Simulation summary

Formula & System & Functional & Remark & Thermochemical reaction threshold ΔE(0 K) [eV] \\
\hline
gas-phase I⁺ formation via e⁻ + TiI → Ti + I⁺ + 2e⁻ & - & PBE0-D3(BJ)//ωB97X-D3(BJ) & not checked against measurements; includes a large, rough spin-orbit shift; a ground state's spin is unsure & 13.70 \\
dissociative electron attachment to gas-phase AlH(NH$_{2}$)$_{2}$ forming NH$_{2}$⁻ and AlH(NH$_{2}$) & - & B2GP-PLYP-D3(BJ)//ωB97X-D3(BJ) & not checked against measurements & 3.92 \\
the gas-phase dissociative ionization e⁻ + AuBr2 → AuBr⁺ + Br + 2 e⁻ & - & B2GP-PLYP-D3(BJ)//ωB97X-D3(BJ) & not checked against measurements & 12.00 \\
capture of a free electron by vapor-phase As(OH)$_{2}$ with dissociation to As(OH)⁻ + OH & - & CCSD(T)//ωB97X-D3(BJ) & not checked against measurements & 2.73 \\
the gas-phase dissociative ionization e⁻ + SnCl3(OPh) → SnCl3⁺ + OPh + 2 e⁻ & - & PBE0-D3(BJ)//ωB97X-D3(BJ) & not checked against measurements & 10.87 \\
the gas-phase dissociative ionization e⁻ + Ru(CO)4(NH3) → Ru(CO)3(NH3) + CO⁺ + 2 e⁻ & - & B2GP-PLYP-D3(BJ)//ωB97X-D3(BJ) & not checked against measurements & 15.20 \\
the gas-phase dissociative ionization e⁻ + Ir(MeCp) → Ir⁺ + MeCp + 2 e⁻ & - & B2GP-PLYP-D3(BJ)//ωB97X-D3(BJ) & not checked against measurements; includes a large, rough spin-orbit shift; a ground state's spin is unsure & 11.86 \\
gas-phase DEA reaction IrCl(PF3)2 + e⁻ → Ir(PF3)2 + Cl⁻ & - & r²SCAN-D4//ωB97X-D3(BJ) & not checked against measurements & 1.02 \\
gas-phase dissociative ionization e⁻ + SnMe(NH2)3 → SnMe(NH2)2 + NH2⁺ + 2 e⁻ & - & CCSD(T)//ωB97X-D3(BJ) & not checked against measurements & 14.37 \\
the gas-phase dissociative electron attachment e⁻ + GaCl(NH3) → Ga(NH3)⁻ (as loosely held pieces) + Cl & - & PBE0-D3(BJ)//ωB97X-D3(BJ) & not checked against measurements & 4.59 \\
dissociative electron attachment to gas-phase Fe(CO)$_{2}$(NO) forming NO⁻ and Fe(CO)$_{2}$ & - & r²SCAN-D4//ωB97X-D3(BJ) & not checked against measurements; the double hybrid and the other functionals disagree & 2.70 \\
Cl⁻ production by DEA to gas-phase InCl(AsH$_{3}$) with In(AsH$_{3}$) as the neutral fragment & - & CCSD(T)//ωB97X-D3(BJ) & not checked against measurements & 0.97 \\
the gas-phase ion-pair formation e⁻ + ZnCl(dmae) → Zn(dmae)⁺ + Cl⁻ + e⁻ & dmae: 2-dimethylaminoethoxo & B2GP-PLYP-D3(BJ)//ωB97X-D3(BJ) & not checked against measurements & 7.69 \\
the gas-phase dissociative ionization e⁻ + PH2(SiMe3) → PH(SiMe3)⁺ (rearranged) + H + 2 e⁻ & - & B2GP-PLYP-D3(BJ)//ωB97X-D3(BJ) & not checked against measurements & 10.57 \\
Te(SH)⁻ + Cl dissociation channel of electron attachment to an isolated TeCl(SH) molecule & - & CCSD(T)//ωB97X-D3(BJ) & not checked against measurements & 0.52 \\
gas-phase dissociative ionization e⁻ + P(OMe) → P + OCH3⁺ (rearranged) + 2 e⁻ & - & PBE0-D3(BJ)//ωB97X-D3(BJ) & not checked against measurements & 10.58 \\